Calculated properties

Task: estimate the rMS-RPBEl result for Zn4Mg2Se4TeS (Cm) (remark: doubtful).
Answer: hole conductivity effective mass (directional harmonic mean) 0.509 m₀

Task: estimate the r²SCAN-L result for Be2Si2PAs3 (C2).
Answer: hole conductivity effective mass (directional harmonic mean) 0.262 m₀

Task: estimate the r2SCAN meta-GGA result for RbLiMgS2 (I-4m2).
Answer: hole conductivity effective mass (directional harmonic mean) 1.332 m₀

Task: estimate the BEEF-vdW result for SrLi2O2 (I41/amd) (remark: doubtful).
Answer: hole conductivity effective mass (directional harmonic mean) 1.867 m₀

Q: What does DFT (PBEsol) give for Li2ZnIn2Se4S (Cm)?
A: The hole conductivity effective mass (directional harmonic mean) is 0.400 m₀.

Task: estimate the r2SCAN meta-GGA result for Sc2PbHfO6 (R3).
Answer: hole conductivity effective mass (directional harmonic mean) 6.681 m₀

Task: estimate the r2SCAN meta-GGA result for RbKCaH4 (I4mm) (remark: doubtful).
Answer: hole conductivity effective mass (directional harmonic mean) 2.136 m₀

Q: What does WC give for Sr2SF2 (P-3m1) (remark: doubtful)?
A: The hole conductivity effective mass (directional harmonic mean) is 1.488 m₀.

Task: estimate the DFT (PBEsol) result for PbZn4SSe4 (R3m).
Answer: hole conductivity effective mass (directional harmonic mean) 0.402 m₀

Task: estimate the rev-vdW-DF2 result for K3ScBr6 (C2/m) (remark: doubtful).
Answer: hole conductivity effective mass (directional harmonic mean) 4.693 m₀

Task: estimate the DFT-LDA result for Sb2InGaS6 (R3).
Answer: hole conductivity effective mass (directional harmonic mean) 0.573 m₀

Task: estimate the MGGAC result for Ga2Ge2O7 (C2/m).
Answer: hole conductivity effective mass (directional harmonic mean) 1.856 m₀